ordered MgS0.2Se0.2Te0.6 (space group R3m) was studied in GW (G₀W₀@PBEsol), where its calculated E_g equals 2.81 eV.
Nb6IrPt (space group Pm-3) was studied in PBEsol, where its speed of sound (longitudinal, polycrystalline) equals 5.599 km/s, its isotropic aggregate V_S equals 2.921 km/s and its Debye temperature from elastic constants equals 380.3 K.
BiAsTe2S (space group P2/m) was studied in PET-MAD-S 1.6+D3(BJ) (machine-learned potential), where its Hill shear modulus equals 16.90 GPa, its aggregate Young's modulus Y (VRH) equals 42.30 GPa and its Poisson's ratio from the Hill-averaged bulk and shear moduli equals 0.251.
ordered LaAlSe0.5S1.5 (space group Cm) was studied in HSE06, where its volume equals 22.9 A^3/atom.
InGa3PSbAs2 (space group Pmm2) was studied in HSE06, where its calculated E_g equals 0.85 eV.
KBa2AgBr6 (space group R3) was studied in DD-RSH-CAM, where its calculated E_g equals 6.44 eV.
Sr3CuAg2As3 (space group R32) (at 4 GPa) was studied in r2SCAN+D4, where its average DOS within approximately ±0.2 eV of the Fermi level equals 0.132 states/eV per atom.
TiRhCu (space group C2/c) (+4.5% biaxial strain in the (010) plane) was studied in BLYP, where its calculated E_g equals 0.00 eV.
Within HSE06, ilmenite-type MnNiO3 (space group R-3) (-1% biaxial strain in the (0001) plane) is found to have a strain along the (0001) plane normal of 0.834 %.
InHCl (space group I4/mmm) (at 4 GPa) was studied in LDA, where its minimum optical phonon frequency ω_min at the Γ point (imaginary modes negative) equals 40.31 cm-1.
ordered HfSeTe0.25S0.75 (space group P3m1) was studied in GW (G₀W₀@r2SCAN), where its calculated E_g equals 1.28 eV.
Within HSE06, Rb2SiH6 (space group Fm-3m) is found to have a calculated E_g of 3.18 eV.
Within rVV10, ScHBrI (space group P6_3mc) (remark: without LO-TO splitting) is found to have a highest Γ-point phonon frequency of 896 cm-1.
Sc2Te3 (space group P21/m) was studied in r2SCAN, where its minimum optical phonon frequency ω_min at the Γ point (imaginary modes negative) equals 54.42 cm-1.
LaCuSb (space group I41md) was studied in PBEsol, where its enthalpy of formation equals -0.79 eV per atom.
CuO (space group P4_2/mmc) was studied in rSCAN, where its average DOS within approximately ±0.2 eV of the Fermi level equals 0.550 states/eV per atom and its Fermi velocity averaged over the Fermi surface equals 2.980 10⁵ m/s.
Within r2SCAN, W4Rh (space group I4/m) is found to have an enthalpy of formation of 0.16 eV per atom.
In6NP2As3 (space group P3m1) (+2% biaxial strain in the (0001) plane, other dimensions held) was studied in LC-ωPBE, where its calculated E_g equals 3.86 eV.
CsZnSbCl6 (space group P312) was studied in r2SCAN, where its volume equals 33.7 A^3/atom.
Ba2PbV6O18 (space group C222) was studied in r2SCAN, where its volume equals 15.4 A^3/atom.
Al5InAs6 (space group P-31m) (-2% uniaxial strain along [1-100]) was studied in HSE03, where its average DOS within approximately ±0.4 eV of the Fermi level equals 0.251 states/eV per atom, its energy difference ΔE with respect to the unstrained lattice equals 2.254 meV per atom and its uniaxial stress (+ tensile, − compressive) equals -1.921 GPa.
Ni2Co3 (space group I4/mmm) was studied in PBEsol, where its magnetization M equals 1.25 μB/atom. Experiment gives Co0.6Ni0.4 (alloy, Fm-3m) a saturation moment per atom of 1.33 μB.
Within PBEsol, Ti3Zn2Cd (space group Cmmm) is found to have a minimum optical phonon frequency ω_min at the Γ point (imaginary modes negative) of 119.5 cm-1.
Mg2ScPd2 (space group C2/m) (+0.8% uniaxial strain along [001]) was studied in HSE06, where its volume equals 17.7 A^3/atom.
Within r2SCAN, Ta2V2WCr (space group P4mm) is found to have a minimum optical phonon frequency ω_min at the Γ point (imaginary modes negative) of 13.02 cm-1.
Within r2SCAN+D3(BJ)-ATM, AlB2N2P (space group P3m1) is found to have an average DOS within approximately ±0.4 eV of the Fermi level of 0.059 states/eV per atom.
Mg2SO (space group Cmmm) (+3.6% shear strain between [010] and [100]) was studied in r2SCAN, where its low-frequency dielectric constant equals 6.5.
Within HSE06, CaGa2P2O7 (space group R32) is found to have a density ρ of 3.296 g/cm^3, a mean nearest-neighbour distance of 1.727 Å, an a-axis lattice constant of 5.038 Å, a c-axis lattice parameter of 24.30 Å and an average distance from the P site to its 3 nearest neighbors of 1.631 Å.
ZrNb2WP4 (space group Pmm2) was studied in PET-OMat-S (machine-learned potential), where its incompressibility equals 172 GPa.
CoRu2Cu (space group P4/mmm) was studied in LDA, where its calculated E_g equals 0.00 eV.
Within PET-MAD-S 1.6 (machine-learned potential), Sr2PdLiN (space group P4/mmm) is found to have an incompressibility of 49 GPa.
Within LDA+U, Ba2MnO2Cl2 (space group I4/mmm) (remark: not the ground state) is found to have a largest atomic spin magnetic moment of 4.531 Bohr magnetons.